Neutral Ge on the Si site (site 1 of 6) in SnSi<sub>3</sub>C<sub>2</sub>Ge<sub>2</sub> in P3m1 (48-atom supercell) was studied in DFT-r2SCAN, where its density of states within about 0.4 eV of the Fermi level equals 0.100 states/eV per atom.
Within DFT-HSE06, a Zn-on-In substitution (site 1 of 3) in In<sub>6</sub>GaSb<sub>7</sub> in C2/m (1 out of 18) is found to have a density of states within about 0.4 eV of the Fermi level of 0.501 states/eV per atom.
Hf<sub>2</sub>VSnSe<sub>8</sub> in P2/m was studied in GAM (remark: not the ground state), where its density of states within about 0.4 eV of the Fermi level equals 0.442 states/eV per atom, its spin polarisation near the Fermi level equals 54.11 % and its largest spin moment on one atom equals 1.607 μB.
Within DFT-PBEsol, the (010) face of AuSb in Pnma (film 7.6 angstroms in thickness) is found to have a density of states within about 0.4 eV of the Fermi level of 0.431 states/eV per atom.
Within DFT-HSE06, BaAg<sub>2</sub>BiP in P4/nmm is found to have a density of states within about 0.4 eV of the Fermi level of 0.188 states/eV per atom.
Within DFT-r2SCAN, a Pb-on-Ga substitution (5-fold site) in La<sub>2</sub>Pt<sub>4</sub>NiGa<sub>3</sub> in C222 (1 out of 9) is found to have a density of states within about 0.4 eV of the Fermi level of 0.585 states/eV per atom.
Within HSE12s, a Ga-on-Zn substitution in Ba<sub>4</sub>Au<sub>3</sub>Zn in Pmm2 (1 out of 4) is found to have a density of states within about 0.4 eV of the Fermi level of 0.658 states/eV per atom.
Within r2SCAN+SOC, a Pt-on-Au substitution (8-fold site) in Ba<sub>3</sub>LaAu<sub>4</sub> in P4/mmm (1 out of 16) is found to have a density of states within about 0.4 eV of the Fermi level of 0.695 states/eV per atom.